Calculated properties

unimolecular gas-phase decomposition of MoO(OH) to MoO + OH
functional: PBE0-D3(BJ)//ωB97X-D3(BJ)
remark: not checked against measurements
bond dissociation energy at 0 K: 4.82 eV

removal of one chlorine atom from an isolated AsOCl molecule to leave AsO
functional: r2SCAN-D4//ωB97X-D3(BJ)
remark: not checked against measurements
bond dissociation energy at 0 K: 3.54 eV

removal of one sulfur atom from an isolated WSCl3 molecule to leave WCl3
functional: B2GP-PLYP-D3(BJ)//ωB97X-D3(BJ)
remark: not checked against measurements
bond dissociation energy at 0 K: 5.26 eV

gas-phase dissociation Se(SiMe3)Cl → Se(SiMe3) + Cl
functional: PBE0-D3(BJ)//ωB97X-D3(BJ)
remark: not checked against measurements
bond dissociation energy at 0 K: 2.67 eV

removal of one fluorine atom from an isolated SiF3(OH) molecule to leave SiF2(OH)
functional: r2SCAN-D4//ωB97X-D3(BJ)
remark: not checked against measurements
bond dissociation energy at 0 K: 6.85 eV

removal of one fluorine atom from an isolated BiF3 molecule to leave BiF2
functional: r2SCAN-D4//ωB97X-D3(BJ)
remark: not checked against measurements
bond dissociation energy at 0 K: 4.45 eV

the gas-phase dissociation BMeF2 → BF2 + CH3
functional: PBE0-D3(BJ)//ωB97X-D3(BJ)
remark: not checked against measurements
bond dissociation energy at 0 K: 4.57 eV

gas-phase dissociation Sn(NHMe)(NEtMe) → Sn(NEtMe) + NHMe
functional: r2SCAN-D4//ωB97X-D3(BJ)
remark: not checked against measurements
bond dissociation energy at 0 K: 2.71 eV

the gas-phase dissociation ReO2(OH) → ReO(OH) + O
functional: PBE0-D3(BJ)//ωB97X-D3(BJ)
remark: not checked against measurements
bond dissociation energy at 0 K: 6.82 eV

gas-phase dissociation MgCp(NCO) → Mg(NCO) + Cp
functional: B2GP-PLYP-D3(BJ)//ωB97X-D3(BJ)
remark: not checked against measurements
bond dissociation energy at 0 K: 3.61 eV

gas-phase dissociation AsCl2(NEt2) → AsCl(NEt2) + Cl
functional: PBE0-D3(BJ)//ωB97X-D3(BJ)
remark: not checked against measurements
bond dissociation energy at 0 K: 3.30 eV

gas-phase dissociation iPrNH2 → iPr + NH2, parent molecule: isopropylamine
functional: B2GP-PLYP-D3(BJ)//ωB97X-D3(BJ)
remark: not checked against measurements
bond dissociation energy at 0 K: 3.49 eV